Simulation summary

1. TlFeTe2 (space group C2/m, #12): r2SCAN+rVV10 largest atomic moment 3.23 μB, magnetisation 0.00 T, lead of parallel spins over the best other order -298.7 meV per magnetic atom
2. Ti2MnFeRuCu (space group P4/nmm): r²SCAN largest atomic moment 3.71 μB, magnetisation 0.08 T, size of the spin polarisation at Fermi level 22 %, lead of parallel spins over the best other order -134 meV per magnetic atom
3. ZrTi2O5 (space group C2/m): r2SCAN+U largest atomic moment 0.59 μB, magnetisation 0.00 T, lead of parallel spins over the best other order -48 meV per magnetic atom
4. IrFeNa<sub>2</sub>O<sub>6</sub> (space group P2<sub>1</sub>/c): r2SCAN+U largest atomic moment 3.92 μB, magnetisation 0.32 T, size of the spin polarisation at Fermi level 100 %, lead of parallel spins over the best other order 5 meV per magnetic atom
5. NiCoSnS4 (space group P4/nmm): r2SCAN+rVV10 (remark: the magnetic order is undecided) largest atomic moment 0.54 μB, magnetisation 0.00 T, size of the spin polarisation at Fermi level 0.00 %, lead of parallel spins over the best other order -3 meV per magnetic atom
6. FeCoAs2 (space group Cm): r²SCAN largest atomic moment 2.63 μB, magnetisation 0.00 T, size of the spin polarisation at Fermi level 0.00 %, lead of parallel spins over the best other order -7 meV per magnetic atom
7. CoTaB (space group P-62m): r²SCAN largest atomic moment 1.14 μB, magnetisation 0.00 T, size of the spin polarisation at Fermi level 0.00 %, lead of parallel spins over the best other order -50 meV per magnetic atom
8. CuY<sub>2</sub>O<sub>4</sub> (space group I4/mmm): r2SCAN+U largest atomic moment 0.57 μB, magnetisation 0.00 T, lead of parallel spins over the best other order -171 meV per magnetic atom
9. Co<sub>5</sub>Nb<sub>3</sub>B<sub>2</sub> (space group P4/mbm): r²SCAN (remark: the magnetic order is undecided) largest atomic moment 1.21 μB, magnetisation 0.60 T, size of the spin polarisation at Fermi level 77 %, lead of parallel spins over the best other order 1 meV per magnetic atom
10. IrYLaO<sub>5</sub> (space group C2/m): r²SCAN largest atomic moment 1.01 μB, magnetisation 0.00 T, lead of parallel spins over the best other order -27 meV per magnetic atom
11. Co<sub>2</sub>GeS<sub>4</sub> (space group Pmn2<sub>1</sub>): r²SCAN largest atomic moment 2.22 μB, magnetisation 0.00 T, lead of parallel spins over the best other order -114 meV per magnetic atom
12. BaNi2SiO6 (space group P-6c2): r2SCAN+U largest atomic moment 1.62 μB, magnetisation 0.00 T, lead of parallel spins over the best other order -6 meV per magnetic atom